According to rVV10, monoclinic Ga4Si3GeTe4 (Cm, #8) (remark: doubtful: the gap is so narrow that the bands may be inverted) has a mean electron effective mass of 0.15 m_e. At the HSE06 level, rhombohedral Lu2YBiO6 (R3, #146) shows a mean electron effective mass of 1.09 m_e. According to PBEsol, trigonal CsLiZn2P2 (P-3m1, #164) has a mean electron effective mass of 0.13 m_e. At the r2SCAN level, orthorhombic LuIn2Ga2N5 (Imm2, #44) shows a mean electron effective mass of 0.14 m_e. At the mBJ level, Rb2NaAlF6 (Fm-3m) (on the lattice of K2NaAlF6) shows a mean electron effective mass of 0.56 m_e. According to r2SCAN, rhombohedral MgCd2Zn2S5 (R3m, #160) has a mean electron effective mass of 0.20 m_e. At the PBEsol level, rhombohedral Hf3Si4C7 (R3m, #160) (remark: doubtful) shows a mean electron effective mass of 0.58 m_e. According to OFR2, Mg2CdZnSe4 (P-4m2) has a mean electron effective mass of 0.16 m_e. According to HSE06, rhombohedral Hg3ZnS4 (R3m, #160) has a mean electron effective mass of 0.08 m_e. According to r2SCAN, rhombohedral Mg3Zn4Se7 (R3, #146) has a mean electron effective mass of 0.17 m_e. At the PBEsol level, orthorhombic InGaAlN3 (Cmc2_1, #36) shows a mean electron effective mass of 0.17 m_e. According to r2SCAN+rVV10, triclinic Pb2HgSeTe2 (P1, #1) (remark: doubtful) has a mean electron effective mass of 0.27 m_e. At the PBEsol level, In3GaS2Se4 (Cm) shows a mean electron effective mass of 0.21 m_e. At the rVV10 level, ScInSb2S6 (R3m) (remark: doubtful) shows a mean electron effective mass of 0.57 m_e. At the PBEsol level, rhombohedral MgZn4S5 (R3m, #160) shows a mean electron effective mass of 0.18 m_e. According to BLYP, K2ScH5 (P4/mmm) (remark: doubtful) has a mean electron effective mass of 1.19 m_e. According to LDA, Cd2BeZnS2Se2 (Pm) has a mean electron effective mass of 0.14 m_e. According to MGGAC, LiLaNCl (R3m) (remark: doubtful) has a mean electron effective mass of 0.81 m_e. According to HISS, Pb3HgS2Se2 (R3m) (remark: doubtful) has a mean electron effective mass of 0.20 m_e. At the MS1 level, orthorhombic Na2PbBr4 (Cmmm, #65) shows a mean electron effective mass of 0.61 m_e. According to r2SCAN, tetragonal MgCd4S5 (I-4m2, #119) has a mean electron effective mass of 0.19 m_e. According to r2SCAN+rVV10, monoclinic YPb2BiO6 (C2/m, #12) has a mean electron effective mass of 0.52 m_e. According to HISS+SOC, Li2NaTa3O9 (P-3m1) has a mean electron effective mass of 0.44 m_e. According to r2SCAN+rVV10, orthorhombic CoNiVSi3 (I2_12_12_1, #24) (remark: doubtful: the gap is so narrow that the bands may be inverted) has a mean electron effective mass of 0.50 m_e.